formula; space group; system; theory; result; lab value
cubic SZn; -; -; GW (G0W0 from PBE); calculated band gap 3.13 eV; band gap 3.6 eV (sphalerite)
ordered W0.25Mo0.75; No. 166; -; r2SCAN meta-GGA; "lattice constant a 8.932 Å; lattice constant c 2.738 Å; density 12.42 g/cm³; mean distance to the nearest neighbour 2.735 Å"; -
MnNi6Pt; No. 225; +1.5% uniaxial strain parallel to [001]; SevenNet-l3i5 (machine-learned potential); "energy relative to the unstrained cell 0.963 meV/atom; uniaxial stress, positive in tension 1.812 GPa"; -
HgPbSeTe; No. 160; -; SevenNet-0 (machine-learned potential); elastic constant C44 3.15 GPa; -